Computed values

We ran one-shot HSE06 on r²SCAN+rVV10 orbitals and geometries on a polar o-phase (Pca21) ZrO2 (010) film with 6 layers of metal ions and vacuum on both sides (polar c direction, ε_∥ = +3% (biaxial), both faces bare) (remark: not checked against measurements) and found that its bulk energy difference ΔE (equally strained parent crystal minus unstrained monoclinic P21/c) is 130.9 meV per cation.

We ran HSE06 on r²SCAN+rVV10 geometries on a free-standing (110) film of 8 cation layers cut from polar orthorhombic (Pca21) HfO2 (polar axis c, at -3% biaxial strain, bare) (remark: not checked against measurements) and found that its bulk energy difference ΔE (equally strained parent crystal minus unstrained monoclinic P21/c) is 171.5 meV per cation.

When a polar o-phase (Pca21) Hf0.5Zr0.5O2 (111) film with 5 layers of metal ions and vacuum on both sides (polar axis c, Hf and Zr in alternate planes, at -3% biaxial strain, bare, faces named by its polarization as cut) is calculated with r²SCAN on r²SCAN+rVV10 geometries (remark: not checked against measurements), the bulk energy difference ΔE (equally strained parent crystal minus unstrained monoclinic P21/c) is 148.9 meV per cation.